DFT results

When the reaction Zr* + 4 F* + 2 H2O(g) → Zr vacancy + ZrF2(OH)2(g) + 2 HF(g) at a top Zr atom (originally bonded to 6 F; already out on the surface, 6.4 Å from its lattice site) on m-ZrO2(-111) fluorinated to 18.0 F per nm² (rebuilt surface, 1.33 nm² simulation cell) is calculated with ωB97M-V//r²SCAN+rVV10 (remark: r2SCAN+rVV10 missed its lab check on which materials etch; the surface has many rebuilt forms, and lower ones may exist; the surface is metastable, as it has a lower form), the overall reaction energy per atom removed is 3.54 eV. When the reaction Ga* + 3 F* + 3 HBr(g) → Ga vacancy + GaBr3(g) + 3 HF(g) at a top Ga atom (originally bonded to 6 F) on hexacoordinate site on the (01-12) face of GaF3 (A = 2.01 nm² per surface cell) is calculated with HSE06-D3(BJ)//r²SCAN+rVV10 (remark: r2SCAN+rVV10 missed its lab check on which materials etch), the overall reaction energy per atom removed is 2.29 eV. When the reaction Zr* + 4 F* + 4 Htfac(g) → Zr vacancy + Zr(tfac)4(g) + 4 HF(g) (tfac = trifluoroacetylacetonate) at a top Zr atom (originally bonded to 6 F) on (100)-oriented β-ZrF4 surface (A = 1.54 nm² per surface cell) is calculated with r²SCAN+rVV10 (remark: this method missed its lab check on which materials etch), the overall reaction energy per atom removed is 3.17 eV.